the aqueous cleavage of the Si-O bond of Si(CF3)(OH)2-OSiH3 (a cluster model of a low-k film or a silane's monolayer) by HF2⁻, 3 further explicit waters, etchant at 1 mol/L, associative path by PBE0-D3(BJ)/SMD//B3LYP-D4 (remark: this method missed its lab check; the change with temperature is unreliable) -> decadic logarithm of the Eyring–Polanyi rate per bond in s⁻¹ at 80 °C with etchant at 1 mol dm⁻³ 7.9
stibnite Sb2S3, W_i center by r2SCAN+rVV10 (remark: this charge state isn't settled) -> QTAIM charge of the W atom with the defect in the +6 charge state 1.77 e, QTAIM charge of the W atom with the defect in the +5 charge state 1.70 e, QTAIM charge of the W atom with the defect in the +3 charge state 1.39 e, QTAIM charge of the W atom with the defect in the 0 charge state 1.26 e, QTAIM charge of the W atom with the defect in the -1 charge state 1.19 e, QTAIM charge of the W atom with the defect in the -4 charge state 0.94 e
2H-WS2 (P63/mmc) with F on 2.08% of the S sites (7.7×10²⁰ cm⁻³), bulk layered crystal, periodic array of neutral dopants, at the undoped r2SCAN+rVV10 lattice, site symmetry m, no spin-orbit coupling by LAK on r2SCAN+rVV10 geometries (remark: not checked against measurements; another form is close in energy, and other methods may prefer it) -> F contribution to the conduction band minimum 0.7 %, spin splitting at the bottom of the conduction band (E_minority − E_majority) -0.006 eV
amorphous SiOₓ with x = 1.75 (modelled as Si40O70), one HF molecule, at one cell's bottleneck, in a ring of 7 Si and 5 O atoms, centred 2 Å from the nearest atom of the undisturbed glass, closest contact H to O 1.42 Å, at the transition state by r2SCAN+rVV10 (remark: the glass is a bond-switching model) -> harmonic vibrational frequency of the guest's highest mode with the glass atoms frozen 3010 cm-1, 2nd highest harmonic frequency from the guest-only partial Hessian 980 cm-1, 3rd highest guest harmonic frequency in the frozen-host approximation 790 cm-1, 4th highest harmonic frequency from the guest-only partial Hessian 390 cm-1, 5th highest harmonic frequency from the guest-only partial Hessian 200 cm-1
cubic CoFe in Pm-3m, fully relaxed (110)[1-11] shear deformation by RPBE (remark: the same calculation in PBEsol missed its lab check) -> ideal shear strength τ_max (first peak of true stress vs. strain) 8.47 GPa
zinc blende ZnS doped with 8.33% Mg on the cation sites, fully relaxed Zn44Mg4S48 supercell, one special quasi-random structure by PBEsol (remark: the same calculation in HSE06 missed its lab check) -> computed electronic band gap (counting any defect levels) 2.16 eV
bare Al(111), surface Al atom (bonded to 8 Al, and to 2 O of the adsorbate; 0.2 Å above the adsorbate-free surface's top heavy atom) beside reacted dicobalt hexacarbonyl tert-butylacetylene (rearranged), coverage 0.91 per nm² by RPBE ΔSCF on r2SCAN+rVV10 geometries (remark: its lab check passed, but had no case like this; other products may be lower) -> Al 2p3/2 BE (vs. EF, one-point calibration to experiment) 73.63 eV, XPS chemical shift of Al 2p3/2 from the substrate component 0.99 eV
the aqueous equilibrium [Cr(NO3)(H2O)5]²⁺ ⇌ [Cr(NO3)(OH)(H2O)4]⁺ + H⁺, ligand, in any protonation state: nitrate by ωB97M-V/SMD//B3LYP-D4 with no outer waters and a literature proton hydration energy (remark: this method missed its lab check; the method's mean absolute error on like measurements is 4.1 log units; a structure keeps a stray imaginary mode) -> acid dissociation constant (pKa) at 25 °C -3.6, standard reaction free energy ΔG° at 25 °C -20.7 kJ mol⁻¹